Simulation summary

* BaIrO3 (space group Pm-3m): vdW-DF3-opt2 spin moment of Ir 0.00 μB